amorphous InGaZnO4 of low density (5.24 g/cm³), Zn atom (bonded to 5 O; 3.58 Å from the defect) at an O vacancy (charge 0; the missing O was bonded to 1 In, 1 Ga and 2 Zn; nearest metals Ga at 1.5 Å, In at 1.9 Å, Zn at 2.4 Å, Zn at 2.5 Å and Zn at 3.6 Å); HSE06 on r2SCAN geometries (remark: such values missed their lab check; a learned potential made the glass; the sign means little, as η is near 1); C_Q(⁶⁷Zn): -22.8 MHz